When K2CuSb (Cmcm) is calculated with r2SCAN meta-GGA, the shear modulus (VRH average) is 9.09 GPa, the E_VRH is 23.67 GPa, the Poisson's ratio (Voigt–Reuss–Hill average) is 0.302, the longitudinal sound speed in the polycrystalline material is 3.085 km/s, the shear sound speed (polycrystalline) is 1.643 km/s and the Debye temperature from elastic wave velocities is 171.3 K.
When PtSi2 (Fm-3m) is calculated with MACE-MPA-0 (machine-learned potential), the shear modulus (VRH average) is 27.19 GPa, the E_VRH is 76.75 GPa, the elastic modulus C11 is 195.1 GPa, the elastic modulus C12 is 118.9 GPa, the elastic modulus C44 is 21.64 GPa and the Poisson's ratio (Voigt–Reuss–Hill average) is 0.411.
When Ti2PdCu2Zn2 (R-3m) is calculated with PET-OMat-S (machine-learned potential), the shear modulus (VRH average) is 39.18 GPa, the E_VRH is 106.3 GPa, the elastic modulus C11 is 232.3 GPa, the elastic modulus C12 is 95.88 GPa, the elastic modulus C13 is 66.20 GPa and the elastic modulus C33 is 197.4 GPa.
When PdPt7Te12 (Pm) is calculated with PET-OMat-S (machine-learned potential), the shear modulus (VRH average) is 26.27 GPa, the E_VRH is 66.71 GPa, the highest Γ-point phonon frequency of the simulation cell is 184.1 1/cm, the ΔH_mix relative to Pt2Te3 (R-3m) and Pd2Te3 (R-3m) is 6.502 meV atom⁻¹, the Poisson's ratio (Voigt–Reuss–Hill average) is 0.270 and the longitudinal sound speed in the polycrystalline material is 2.898 km/s.
We ran PET-MAD-S 1.6 (machine-learned potential) on Ti6PtTe2 (P-62m) and found that its shear modulus (VRH average) is 53.08 GPa, its E_VRH is 140.0 GPa, its elastic modulus C11 is 205.2 GPa, its elastic modulus C12 is 98.35 GPa, its elastic modulus C13 is 98.17 GPa and its elastic modulus C33 is 166.1 GPa.
We ran PET-OMAD-S (machine-learned potential) on InGaAl2P2Sb2 (Cm) and found that its shear modulus (VRH average) is 28.92 GPa, its E_VRH is 74.59 GPa, its highest Γ-point phonon frequency of the simulation cell is 370.9 1/cm, its ΔH_mix relative to GaAlPSb (Cm) and InAlPSb (Cm) is 20.11 meV atom⁻¹, its Poisson's ratio (Voigt–Reuss–Hill average) is 0.289 and its empirically estimated Vickers hardness is 4.367 GPa.
We ran PET-MAD-S 1.6 (machine-learned potential) on Y8TeSeS6 (Immm) and found that its shear modulus (VRH average) is 41.22 GPa, its E_VRH is 106.0 GPa, its highest Γ-point phonon frequency of the simulation cell is 339.4 1/cm, its ΔH_mix relative to Y4SeS3 (Cmmm) and Y4TeS3 (Cmmm) is 4.793 meV atom⁻¹, its Poisson's ratio (Voigt–Reuss–Hill average) is 0.286 and its longitudinal sound speed in the polycrystalline material is 5.183 km/s.
We ran EAM (force field) on PdPt5CoAl2 (Fmm2) and found that its shear modulus (VRH average) is 65.08 GPa, its E_VRH is 178.4 GPa, its highest Γ-point phonon frequency of the simulation cell is 301.2 1/cm, its Poisson's ratio (Voigt–Reuss–Hill average) is 0.371, its longitudinal sound speed in the polycrystalline material is 4.581 km/s and its shear sound speed (polycrystalline) is 2.075 km/s.